DFT results

With ωB97X-D3(BJ), we obtain for the reactant complex of the gas-phase reaction CH3C(O)OH + SiCl(OSiH3)3 → HCl + Si(OSiH3)3(OC(O)(CH3)) (singlet; second reactant: a molecular model of a chloride; surface modeled: silica) a distance between the Si and O atoms that become bonded in the reaction of 3.15 Å and a MBO of the Si–O bond that forms in the reaction of 0.04. With B3LYP-D4/C-PCM, we obtain for the second intermediate in the aqueous cleavage of the Si-O bond of Si(OPO(OH)2)(OSiH3)2-OSiH3 (a cluster model of SiO2) by HF (3 further explicit waters, etchant at 1 mol/L, associative path; at this point: adduct) a Si(central)–O(leaving) bond length of 1.882 Å, a Si-F bond length (entering group) of 1.721 Å and a bond angle between the newly attached and departing groups of 177 degrees. With B3LYP-D4/C-PCM, we obtain for the second transition state in the aqueous cleavage of the Si-O bond of Si(CH3)2-O in the ring Si(CH3)2O(SiH2O)2 (a cluster model of a low-k organosilicate) by OH⁻ (3 further explicit waters, etchant at 1 mol/L, associative path; at this point: Si-O breaks) a Si(central)–O(leaving) bond length of 2.176 Å and an absolute value of the imaginary frequency of 107 cm⁻¹. With ωB97X-D3(BJ), we obtain for the transition state of the gas-phase ligand exchange Ir(acac)(CO)2 + SiCl4 → IrCl(CO)2 + SiCl3OC(CH3)(CHC(CH3)(O)) (singlet path, step 1 of 2; acac: acetylacetonate) a distance between the Si and O atoms that become bonded in the reaction of 1.84 Å and a MBO of the Si–O bond that forms in the reaction of 0.67. With ωB97X-D3(BJ), we obtain for the gas-phase reaction Si(CH3)3(N(CH3)2) + Si(OH)(NH2)3 → Si(CH3)3(OSi(NH2)3) + HN(CH3)2 (second reactant: a molecular model of a silanol on nitride; surface modeled: silicon nitride) a new Si–O bond length in the first product of 1.65 Å, a first-product Mayer bond order for the newly created Si–O bond of 1.10, a Hirshfeld (stockholder) charge on the silicon atom at the site of reaction in the first product of 0.45 e, a r(H–N) for the bond formed in the second product of 1.01 Å and a H–N Mayer bond order in the second product (new bond) of 0.98. With B3LYP-D4/C-PCM, we obtain for the second transition state in the aqueous cleavage of the Si-O bond of SiF3-OSi(OH)2F (a cluster model of SiO2) by HF with H3O⁺ (3 further explicit waters, etchant at 1 mol/L, its parts already together, associative path; at this point: Si-O forms) a Si(central)–O(leaving) bond length of 1.692 Å, an absolute value of the imaginary frequency of 53 cm⁻¹, a Si···O distance for the bond being formed of 2.572 Å and an angle between the incoming and leaving groups at the reaction center of 77 degrees. Calculations on the intermediate in the aqueous cleavage of the Si-O bond of Si(CH3)(OH)2-OSiH3 (a cluster model of a low-k organosilicate) by NH3 (3 further explicit waters, etchant at 1 mol/L, associative path; at this point: adduct) with B3LYP-D4/C-PCM yield a Si(central)–O(leaving) bond length of 1.758 Å, a Si-N bond length (entering group) of 2.038 Å and a bond angle between the newly attached and departing groups of 171 degrees. With ωB97X-D3(BJ), we obtain for the gas-phase reaction Si(OCH3)3(CH2CH2CH3) + Si(OH)2(OSiH3)2 → Si(OCH3)2(CH2CH2CH3)(OSi(OH)(OSiH3)2) + CH3OH (second reactant: a molecular model of a geminal silanol; surface modeled: silica) a Si–O bond distance (reacting bond, first reactant) of 1.64 Å, a Mayer bond order of the reacting Si-O bond in the first reactant of 1.21, a first reactant's Hirshfeld charge on silicon of 0.51 e, a separation between the H and O atoms of the second reactant's reacting bond of 0.96 Å and a Mayer bond order (MBO) of the reactive H–O bond in the second reactant of 0.93.